| compound | space group | theory | remark | result |
|---|---|---|---|---|
| Br6 Cs1 Hg1 Ru1 | C2, No. 5 | r2SCAN+rVV10 | - | enthalpy of formation -0.78 eV atom⁻¹ |
| K1 Pa1 S4 Y1 | Imma, No. 74 | r2SCAN+rVV10 | - | average volume per atom 29.5 Å³/atom |
| Ba2 O4 Ti1 | P21/c, No. 14 | DFT (r2SCAN) | - | incompressibility 70 GPa |
| Cr1 Ga5 Ru6 | Immm, No. 71 | DFT (r2SCAN) | - | orbital-resolved DOS at E_F for Cr 3d (eV⁻¹ per Cr atom) 0.78; orbital-resolved DOS at E_F for Ru 4d (eV⁻¹ per Ru atom) 1.16; orbital-resolved DOS at E_F for Ga 4s (eV⁻¹ per Ga atom) 0.020; orbital-resolved DOS at E_F for Ga 4p (eV⁻¹ per Ga atom) 0.14 |
| Ag2Ru2O7 | Fd-3m | DFT (r2SCAN) | - | d_NN(Ru–O) 1.91 Å; d_NN(Ag–O) 2.18 Å |
| CsCdMnCl6 | C2 | r2SCAN+U+rVV10 | - | VB effective density of states at 300 K 5.4e+20 cm^-3; energy separation to the next valence band of the same spin 0.41 eV; separation of the valence-band edges of the two spin channels 0.47 eV |
| Al2 Fe1 Sc8 | C2/m, No. 12 | DFT (r2SCAN) | - | principal EFG component V_zz at the Fe site -1.67 ×10²¹ V/m²; EFG asymmetry (Fe) 0.95; principal EFG component V_zz at the Al site 0.79 ×10²¹ V/m²; EFG asymmetry (Al) 0.69; magnitude of the Al quadrupole coupling constant 2.80 MHz; highest ν_NQR(Al) 0.780 MHz |
| Fe1 O8 P2 Rb3 | C2/m, No. 12 | r2SCAN+U | - | conduction-band effective mass along a 3.9 m₀; m_e* along b 11 m₀ |
| B1 Br4 K1 | Pmn21, No. 31 | r2SCAN+rVV10 | - | formation energy relative to the convex hull 15 meV per atom; cohesion energy 3.24 eV atom⁻¹; density ρ 3.36 g cm⁻³ |
| Fe1 Li1 O4 P1 | Pnma, No. 62 | r2SCAN+U | - | C44 43.2 GPa; C55 52.4 GPa; C66 44.9 GPa |
| Sc12Co6Sb | Im-3 | DFT (r2SCAN) | - | orbital-resolved DOS at E_F for Sc 3d (eV⁻¹ per Sc atom) 0.45; orbital-resolved DOS at E_F for Co 3d (eV⁻¹ per Co atom) 0.38; orbital-resolved DOS at E_F for Sb 5s (eV⁻¹ per Sb atom) 0.007; orbital-resolved DOS at E_F for Sb 5p (eV⁻¹ per Sb atom) 0.069 |
| C15H9I2N | P-1, No. 2 | r2SCAN+rVV10 | - | principal EFG component V_zz at the N site -8.57 ×10²¹ V/m²; EFG asymmetry (N) 0.07; magnitude of the N quadrupole coupling constant 4.24 MHz; highest ν_NQR(N) 3.25 MHz |
| Sc2O3 | R-3c | r2SCAN+SOC | - | spin splitting of the valence band 0.00 meV; valence-band spin-splitting strength α_v 0.00 eV Å; conduction-electron spin splitting 0.00 meV; spin-splitting parameter α of the conduction band 0.00 eV Å |
| Fe4 Ir1 V1 | C2/m, No. 12 | DFT (r2SCAN) | - | average volume of vanadium atoms by Bader partitioning 10.4 Å^3; average volume of iron atoms by Bader partitioning 11.7 Å^3; average volume of iridium atoms by Bader partitioning 18.5 Å^3 |
| Sc2Pd | Fd-3m | DFT (r2SCAN) | - | R at λ = 450 nm 47 %; R at λ = 550 nm 51 %; R at λ = 633 nm 49 %; R at λ = 650 nm 49 % |
| Ag3 Rb1 Tb2 Te5 | Cmcm, No. 63 | hybrid DFT (HSE06) | 4f levels left out | calculated energy gap 1.54 eV |